Crystal; Space group; Method; Result
Cs3Bi2F9; R-3m; r²SCAN+rVV10; "density 4.73 g/cm³; energy above competing phases 199 meV/atom; cohesive energy 3.75 eV/atom"
trigonal Sn2Rh2Sc; No. 164; r2SCAN meta-GGA; "density 8.46 g/cm³; cohesive energy 5.04 eV/atom; states at Fermi level 0.297 per eV per atom"
Li2VTeO6; P1; r²SCAN+U; "density 4.49 g/cm³; energy above competing phases 27 meV/atom"
K3CrS4; Fmm2; r2SCAN meta-GGA; "density 2.23 g/cm³; energy above competing phases 74 meV/atom; cohesive energy 3.34 eV/atom; states at Fermi level 0.56 per eV per atom"